When a neutral indium vacancy in ordered In₀.₅Sc₀.₅N in No. 156 (36-atom supercell) is calculated with DFT (PBEsol), the average nearest-neighbor outward relaxation at the defect site is 0.182 angstrom and the displacement d_max of the most displaced host atom is 0.185 angstrom.